First-principles data

We ran rev-vdW-DF2//r2SCAN+rVV10 on the reaction O-H* + MoOCl4 → O-MoOCl3* + HCl on aminated monoclinic HfO2(001), with 3.8 bridging NH2 and 3.8 bridging OH per nm² (1.06 nm² cell) (remark: r2SCAN+rVV10 missed its lab check on barriers; a higher saddle may lie on the way; an unconfirmed saddle; the slab has a lower form) and found that its reaction barrier from the adsorbed state is 0.24 eV and its ETS relative to the separated reactants is -0.72 eV. When the reaction Ru(EtCp)(NC4H4) → C11H12NRu* + H* (by C-H scission, on the surface's metal atoms; Ru(EtCp)(NC4H4) = (ethylcyclopentadienyl)(pyrrolyl)ruthenium) at a full inhibitor layer of aniline (bound by aniline → C6H6N* + ½ H2; 4.5 per nm²) on bare TiN(100) (1.78 nm² cell) is calculated with rev-vdW-DF2//r2SCAN+rVV10 (remark: not checked against measurements; from a constrained structure, not a true saddle; its electronic state is in doubt; the inhibitors move aside, over an unknown barrier), the reaction barrier from the adsorbed state is 4.89 eV. We ran rev-vdW-DF2//r2SCAN+rVV10 on the reaction Ru(acac)(CO)2* + H2 → RuH(CO)2* + Hacac on amorphous SiO2 with 4.1 OH per nm², carrying the product of O-H* + Ru(acac)2(CO)2 → O-Ru(acac)(CO)2* + Hacac (A = 1.45 nm² per cell) (remark: not checked against measurements; one patch of a glass that a learned potential made; the precursor's own reaction is doubtful; the slab has a lower form) and found that its reaction barrier from the adsorbed state is 0.82 eV, its ETS relative to the separated reactants is 0.14 eV, its reaction energy from the separated reactants to the adsorbed products is -0.85 eV, its reaction energy including product desorption, relative to the separated reactants is 0.63 eV, its reaction energy between isolated reactants and isolated products, surface annealed is 0.49 eV and its energy cost of desorbing the volatile by-product is 1.48 eV.